Calculated properties

α-quartz SiO2(0001) (9.7 geminal silanols nm⁻²), band of the bend of OH bonded to Si (the higher in wavenumber of 2 such; one mode per cell) at the reacting site after the step O-H* + SiMe3(NMe2) → O-SiMe3* + HNMe2, 1.4 nm² cell by DFT-PBEsol (remark: such values missed their lab check in r2SCAN+rVV10; the product may have lower forms) → harmonic normal-mode frequency 1098 cm-1